{"compound": "Ge12Pt4Sr", "space_group": "Im-3", "system": "Au dopant on a Pt site (AuPt), 12.5% Au substitution", "method": "r2SCAN meta-GGA", "density of states within about 0.4 eV of the Fermi level [states/eV per atom]": 0.463}
{"compound": "Nb10MoW", "space_group": "C2/m", "method": "HSE06 hybrid DFT", "density of states within about 0.4 eV of the Fermi level [states/eV per atom]": 0.998}